Computed values

Q: What does PBEsol give for Cd4FeOTe4 (I-4)?
A: The formation energy is -0.32 eV per atom.

Task: estimate the PBEsol result for a (100) slab of Pt-In compound Pt$_8$In (I4/mmm, No. 139) (slab thickness = 12.6 Å).
Answer: density of states within about 0.2 eV of the Fermi level 1.230 states/eV per atom